Simulation summary

| Formula | Space group | System | Functional | Remark | Formation energy [eV] |
|---|---|---|---|---|---|
| Mo2C | Pnnm, no. 58 | neutral vacant C site, 24-site supercell, μ_Mo at the Mo-rich limit | vdW-DF2 | doubtful: it includes the strain energy of another functional's geometry | 0.12 |
| Al3P2As | P-4m2, no. 115 | neutral antisite Al on the As sublattice, supercell size: 48 atoms, reference: pure elements | PET-OMat-S (machine-learned potential) | - | 3.38 |
| CsMgAgS2 | Cmme, no. 67 | neutral vacant Mg site, supercell size: 30 atoms, reference: pure elements | DFT-r2SCAN | - | 5.59 |
| CaMg2Rh | Cmcm, no. 63 | neutral antisite Rh on the Mg sublattice, supercell size: 32 atoms, reference: pure elements | DFT-HSE06 | doubtful: it includes the strain energy of another functional's geometry | 0.65 |
| HfZr2O | Pnna, no. 52 | neutral vacant O site, supercell size: 32 atoms, reference: pure elements | DFT-r2SCAN | - | 5.99 |
| YSc3In2N6 | P-3m1, no. 164 | neutral antisite Sc on the In sublattice, supercell size: 36 atoms, reference: pure elements | DFT-r2SCAN | - | -4.40 |
| Mg4La2IrCu | Amm2 | neutral O interstitial, 24-atom cell, from the pure elements | SevenNet-l3i5 (machine-learned potential) | - | -4.60 |
| BaPd2SnSb | P4/nmm, no. 129 | neutral vacant Sb site, supercell size: 30 atoms, reference: pure elements | DFT-PBEsol | doubtful | 2.55 |
| YInAl2N4 | I-4, no. 82 | neutral vacant Y site, supercell size: 40 atoms, reference: pure elements | DFT (LDA) | doubtful: it includes the strain energy of another functional's geometry | 9.33 |
| ZrTaIr6 | P4/mmm, no. 123 | neutral antisite Zr on the Ir sublattice (site 1 of 2), supercell size: 32 atoms, reference: pure elements | MS0 | doubtful: it includes the strain energy of another functional's geometry | 0.86 |
| Ni2ZnAl2 | P4/mbm, no. 127 | neutral antisite Ni on the Zn sublattice, supercell size: 30 atoms, reference: pure elements | DFT-r2SCAN | - | -0.01 |
| Sc5BiTe4 | Immm, no. 71 | neutral antisite Bi on the Sc sublattice (site 2 of 3), supercell size: 30 atoms, reference: pure elements | PET-MAD-S 1.6 (machine-learned potential) | - | 2.72 |